Simulation summary

compound & symmetry & case & method & remark & result \\
\hline
α-cristobalite SiO₂(101) slab with single (Q3) silanols at a coverage of 4.9 nm⁻² & - & C atom (in a molecule with no bond to the surface; bonded to 3 H and N; one of 4 alike) of intact adsorbed Mo(NtBu)2(NMe2)2, θ = 0.61 nm⁻² & r2SCAN ΔSCF on r2SCAN+rVV10 geometries & its lab check passed, but had no case like this & EB(C 1s) (adsorbate-free surface E_vac = 0, calibrated to one experimental line) 291.24 eV \\
corundum (alumina) & - & pair made of a substitutional nitrogen impurity at the oxygen site and a substitutional magnesium impurity at the aluminum site (N_O–Mg_Al), charge +1, spin 1/2, about C1 symmetry, nucleus: Al with 6 O at 1.83 to 1.98 Å, 2.84 Å from the atom with the most spin & r2SCAN on HSE06 geometries & - & aluminum-27 nuclear quadrupole coupling eQV_zz/h 4.65 MHz; local spin population from Voronoi analysis 0.009 electrons \\
amorphous indium zinc oxide with an atomic In:Zn ratio of 1:5 & - & Zn atom (bonded to 5 O at 1.96 to 2.23 Å), quenched structure 6, no defects & r2SCAN with semicore states & such values missed their lab check; a learned potential made the glass; the sign means little, as η is near 1 & nuclear quadrupole coupling constant C_Q of ⁶⁷Zn 21.3 MHz \\
interstitial O near the Si(001)/HfO₂ interface & - & 0.5 Å into the Si from interface 2, the lower (001) face of Si against HfO2, bonded to 2 Si at charge 0 & TASK & one site in one model; shallow levels aren't counted & charge state of lowest formation energy over the whole Si band gap 0.00 e \\
Hf in fcc Cu at the Σ = 11 symmetric tilt boundary, GB plane (113), rotation axis [1-10] & - & ground-state solute position, one solute per 0.85 nm² of boundary & r²SCAN & - & smallest Hf-Cu spacing around the Hf solute 2.61 angstrom; Bader charge of solute Hf 1.59 e; Voronoi volume of the Hf solute 13.5 Å3 \\
clean Pd(111) surface & - & surface Pd atom (bonded to 9 Pd, and to Cl of the adsorbate; level with the adsorbate-free surface's top heavy atom; one of 3 alike) beside reacted ClF3 (split into Cl (on Pd) and 3 × F (on Pd)), θ = 0.95 nm⁻² & RPBE ΔSCF on r2SCAN+rVV10 geometries & its lab check passed, but had no case like this; other products may be lower & Pd 3d5/2 binding energy (referenced to the Fermi level, calibrated to one measured line) 334.99 eV; ΔBE(Pd 3d5/2) vs. the substrate peak -0.10 eV \\
cubic SrTiO3 (Pm-3m) with F on 1.23% of the O sites (6.2×10²⁰ cm⁻³) & - & periodic array of neutral dopants, at the undoped r2SCAN lattice, no spin-orbit coupling & LAK on r2SCAN geometries & not checked against measurements; forms that distort the whole host were lower & ratio of doped to pristine band group velocity at the Fermi level, with supercell folding corrected for 0.97; band-unfolding weight on the Fermi surface 98 %; F character of the band at the Fermi surface 0.0 %; pre-doping band weight on the replaced atom at EF 0.0 % \\
reaction Hf(NH3)CpCl* → Hf(NH2)CpCl* + H* on Hf/N-terminated HfN(100) & - & - & harmonic transition-state theory on optB88-vdW//rev-vdW-DF2 & the same calculation in rev-vdW-DF2 missed its lab check on barriers; the barrier may be too low, as DFT didn't follow the whole path & log10 kf(200 °C) in s⁻¹ 7.4; log10 kf(300 °C) in s⁻¹ 8.4; log10 kf(400 °C) in s⁻¹ 9.1; base-10 logarithm of the per-site reverse rate constant in s⁻¹ at 300 °C and unit coverages -9.0 \\
β-gallium oxide & - & pair made of a substitutional magnesium impurity at the gallium site and a substitutional germanium impurity at the gallium site (Mg_Ga–Ge_Ga), charge +1, spin 1/2, on the Ga site with 4 O at a mean 1.84 Å and the Ga site with 6 O at a mean 2.00 Å, about C1 symmetry, nucleus: Ga with 4 O at 1.82 to 1.91 Å, 3.25 Å from the atom with the most spin & PBEsol on HSE06 geometries & the sign means little, as η is near 1 & ⁶⁹Ga quadrupole coupling constant 23.2 MHz \\
MoO2Br2 adsorbed on Mo/Si-terminated tetragonal MoSi2(110) & - & - & RPBE//rev-vdW-DF2 & the same calculation in rev-vdW-DF2 missed its lab check & adsorption energy (negative values indicate binding) -2.15 eV; formation energy relative to Mo(s), HBr(g), H₂O(g) and H₂(g) -3.02 eV \\
non-crystalline In–Ga–Zn oxide with [In]:[Ga]:[Zn] = 1:1:2 & - & Ga atom (bonded to 4 O; 3.73 Å from the defect) (the higher in shift of 2 such) at an O vacancy with one H 4.8 Å away (charge -1; as H on metal; the missing O was bonded to 1 In and 2 Zn; the metals nearest to the vacant site are In at 1.4 Å, Zn at 2.0 Å, Zn at 2.5 Å, Zn at 3.1 Å and Zn at 3.3 Å) & r²SCAN & not checked against measurements; a learned potential made the glass; metals trap two of the electrons, and in HSE06 such forms are almost never as stable as charge +1; without the cell's charged background, about 0.2 eV higher per unit of positive charge; with the core hole its sign may differ & initial-state contribution to the Ga 1s binding energy shift from the average over Ga atoms in the defect-free film 0.26 eV; initial-state ΔBE(Ga 1s) vs. the same atom without the defect -0.10 eV \\
gaseous B(OEt)2 & - & name: diethoxoboron & binary-encounter-Bethe (BEB) theory on G0W0 levels//ωB97X-D3(BJ) & this method missed its lab check & maximum total EI cross section 16.7 Å² \\
silicon carbide & P6₃mc & 6H, tensile loading ∥ [10-10], uniaxial stress state & GGA-PBEsol & - & true stress at 15% tensile strain 50.1 GPa; true stress at 17.5% tensile strain 52.2 GPa; true stress at 20% tensile strain 51.1 GPa \\
Rh in place of one Mo atom in the top plane of the Mo(100) surface & - & - & RPBE on rescaled rev-vdW-DF2 geometries & the same calculation in rev-vdW-DF2 missed its lab check on pure metals & E_f(Rh_Mo) with respect to solid Rh and Mo -1.16 eV; energy of the impurity at this site relative to the same kind of site 4.6 Å deep (negative means more stable here) -1.52 eV \\
carbon & Fd-3m & pair made of substitutional beryllium and substitutional beryllium (Be_C–Be_C), charge +1, spin 1/2, about Cs symmetry, nucleus: C with 3 C at 1.50 to 1.53 Å and 1 Be at 1.86 Å, 2.71 Å from the atom with the most spin, mean of 2 alike & r2SCAN on HSE06 geometries & in a test radical the isotropic part was over 25% off the all-electron value & A_iso(¹³C) 35.2 MHz; dipolar part of the ¹³C hyperfine interaction, (A∥ − A_iso)/2 11.8 MHz \\
zircon (ZrSiO₄) & - & pair made of a substitutional fluorine impurity at the oxygen site and a substitutional fluorine impurity at the oxygen site (F_O–F_O), charge +1, spin 1/2, about C2 symmetry, nucleus: O with 1 Si at 1.61 Å and 2 Zr at 2.14 to 2.20 Å, 2.14 Å from the atom with the most spin, mean of 2 alike & r2SCAN on HSE06 geometries & this charge is never the stable one; in a test radical the isotropic part was over 25% off the all-electron value & isotropic part of the ¹⁷O hyperfine tensor 1.70 MHz; anisotropic ¹⁷O hyperfine coupling constant b (A∥ = a + 2b) -2.55 MHz \\